Simulation summary

DFT-r2SCAN predicts that the (100) HfO2 surface in P21/c, #14 (baddeleyite structure, axes a < b < c, β = 100°, 20.2 Å slab, relaxed in the 1×1 cell, cut between atomic planes 0.72 Å apart, with O outermost on both sides, for the Hf atom 1.03 Å below the outermost atom) has an outward displacement from the ideal bulk position of -0.05 Å, an in-plane displacement from the bulk position of 0.15 Å, a q_Bader of 2.57 e and a minimum Hf-O distance of 1.953 Å.

DFT-PBEsol predicts that the A-B-A-B sequence of close-packed steps on the (0001)-oriented surface of Co in P63/mmc, #194 (unreconstructed monatomic steps, vicinal (01-16) surface, terrace width 6.4 Å, averaged over the two alternating steps and over Co atoms with coordination number 7 (cutoff 2.92 Å)) has an outward displacement from the bulk position normal to the vicinal surface of -0.11 Å, an average bond length change relative to bulk of -1.9 %, a centre of gravity of the occupied d states referenced to the Fermi energy of -1.99 eV and an atomic moment μat of 1.80 Bohr magnetons.

DFT-PBEsol predicts that the open ledge with line direction [11-2] on the (111)-oriented surface of NiSi2 (fluorite phase, 6-coordinate Ni atom (bond cutoff 2.80 Å) on the unreconstructed (021) vicinal surface, steps one trilayer high, 3.8 Å wide terraces capped by a full Si–Ni–Si trilayer, edge termination favoured by PBEsol at midpoint chemical potentials, Si-rich by 1 atom per repeat compared with crystal and terraces, with minimum coordination 6 at Si) has an outward displacement from the bulk position normal to the vicinal surface of -0.08 Å, an average bond length change relative to bulk of 0.0 % and a centre of gravity of the occupied d states referenced to the Fermi energy of -2.72 eV.

DFT-r2SCAN predicts that the (110) InP surface in F-43m, #216 (18.8 Å thick slab, relaxed (1×1) surface cell, cleaved between planes 2.09 Å apart, both surfaces terminated by In and P, P atom 2.32 Å below the topmost atom) has an outward displacement from the ideal bulk position of -0.01 Å, an in-plane displacement from the bulk position of 0.01 Å, a q_Bader of -0.94 e and a minimum P-In distance of 2.524 Å.

DFT-r2SCAN predicts that the (10-11) N4Si3 surface in P63/m, #176 (β-Si3N4-type structure, 15.9 Å slab, relaxed in the 1×1 cell, cut between atomic planes 0.26 Å apart, with N outermost on both sides, for the N atom 1.05 Å below the outermost atom) (remark: may depend on the slab's thickness) has an outward displacement from the ideal bulk position of -0.06 Å, an in-plane displacement from the bulk position of 0.40 Å, a q_Bader of -2.21 e and a minimum N-Si distance of 1.651 Å.

DFT-PBEsol predicts that the surface step with line direction [001] on the (110) plane of AlRu in Pm-3m, #221 (one-layer step without reconstruction, taken from a (210) vicinal with 6.3 Å terraces, most stable PBEsol edge at the centre of the chemical potential window, lowest coordination at Al (CN 8), 0.5 more Al per period along the step than bulk and terraces account for, reported for the Ru atom of CN 10, counting neighbours out to 3.09 Å) has an outward displacement from the bulk position normal to the vicinal surface of -0.04 Å, an average bond length change relative to bulk of -1.3 % and a centre of gravity of the occupied d states referenced to the Fermi energy of -1.94 eV.

DFT-PBEsol gives the surface step with line direction [1-10] on the (110) plane of AlNi in Pm-3m, #221 (unreconstructed single-layer step, vicinal (3 3 -1) surface, terrace width 8.6 Å, second most stable edge termination in PBEsol at mid-range chemical potentials, lowest-coordinated atom Ni (CN 7), deficit of 0.5 Al atoms per period relative to bulk and terraces, for the Ni atom with CN 7 (cutoff 2.98 Å)) an outward displacement from the bulk position normal to the vicinal surface of -0.26 Å, an average bond length change relative to bulk of -5.4 % and a centre of gravity of the occupied d states referenced to the Fermi energy of -1.56 eV.

DFT-PBEsol predicts that the surface step with line direction [010] on the (100) plane of Cu in Fm-3m, #225 (vicinal (701), 12.5 Å terraces, step height 1 ML, no reconstruction, Cu site with CN = 6 for r_cut = 3.03 Å) has an outward displacement from the bulk position normal to the vicinal surface of -0.13 Å, an average bond length change relative to bulk of -2.6 % and a centre of gravity of the occupied d states referenced to the Fermi energy of -2.30 eV.

DFT-PBEsol gives the step along [001] on the (110) surface of Mo in Im-3m (unreconstructed, one layer high, from the vicinal (210) surface with terraces 6.6 Å wide, for the Mo atom with 8 neighbours within 3.25 Å) an outward displacement from the bulk position normal to the vicinal surface of -0.22 Å, an average bond length change relative to bulk of -3.4 % and a centre of gravity of the occupied d states referenced to the Fermi energy of -2.14 eV.

DFT-r2SCAN predicts that the (01-12) surface of Be in P63/mmc (15.8 Å slab, relaxed in the 1×1 cell, cut between atomic planes 0.44 Å apart, for the Be atom 1.20 Å below the outermost atom) has an outward displacement from the ideal bulk position of 0.05 Å, an in-plane displacement from the bulk position of 0.02 Å and a shortest Be-Be interatomic distance of 2.173 Å.

DFT-r2SCAN gives the (001) Ga2O3 surface in C2/m, #12 (β-gallia-type structure, axes b < c < a, β = 104°, 17.0 Å slab, relaxed in the 1×1 cell, cut between atomic planes 0.71 Å apart, with O outermost on both sides, for the Ga atom 0.87 Å below the outermost atom) (remark: may depend on the slab's thickness) an outward displacement from the ideal bulk position of -0.29 Å, an in-plane displacement from the bulk position of 0.15 Å, a q_Bader of 1.91 e and a minimum Ga-O distance of 1.789 Å.

DFT-PBEsol gives the close-packed ledge of type B (triangular microfacet) on the (111) surface, N-terminated, of NTi in Fm-3m, #225 (unreconstructed, one layer high, from the vicinal (332) surface with terraces 13.8 Å wide, second lowest-energy edge termination in PBEsol at midway chemical potentials, whose least coordinated atom is N with 2 neighbours, with 0.33 more N atoms per period than the crystal and its terraces would have, mean over the N atoms with 3 neighbours within 2.53 Å) an outward displacement from the bulk position normal to the vicinal surface of -0.20 Å and an average bond length change relative to bulk of -9.6 %.

DFT-r2SCAN gives the (100) Al3Ta surface in I4/mmm, #139 (D022 structure, 15.3 Å slab, relaxed in the 1×1 cell, cut between atomic planes 1.92 Å apart, with Ta and Al outermost on both sides, for the outermost Al atom) an outward displacement from the ideal bulk position of 0.01 Å, an in-plane displacement from the bulk position of 0.07 Å, a q_Bader of 0.28 e and a shortest Al-Al interatomic distance of 2.693 Å.

DFT-PBEsol gives the surface step with line direction [1-10] on the (110) plane of MoSi2 (C11b structure, unreconstructed, one layer high, from the vicinal (2 2 -1) surface with terraces 15.6 Å wide, third lowest-energy edge termination in PBEsol at midway chemical potentials, whose least coordinated atom is Mo with 5 neighbours, with 1 fewer Si atom per period than the crystal and its terraces would have, mean over the Si atoms with 8 neighbours within 3.13 Å) an outward displacement from the bulk position normal to the vicinal surface of -0.03 Å and an average bond length change relative to bulk of -0.1 %.

DFT-PBEsol predicts that a kink in a close-packed, triangular-microfaceted step of type B bounding the (111) terrace of Pt in Fm-3m, #225 (for the platinum atom having 10 neighbors in a 3.32 Å radius, on the unreconstructed high-index (17 19 9) face with one kink every 12.5 Å and 8.0 Å wide terraces) has an outward displacement from the bulk position normal to the vicinal surface of 0.19 Å, an average bond length change relative to bulk of 0.5 % and a centre of gravity of the occupied d states referenced to the Fermi energy of -2.88 eV.

DFT-r2SCAN predicts that the (110) Nb surface in Im-3m, #229 (slab thickness 16.4 Å, 1×1 surface unit cell, geometry optimized, interplanar distance at the cut 2.34 Å, uppermost Nb atom) has an outward displacement from the ideal bulk position of -0.10 Å, an in-plane displacement from the bulk position of 0.00 Å, a q_Bader of -0.11 e and a shortest Nb-Nb interatomic distance of 2.782 Å.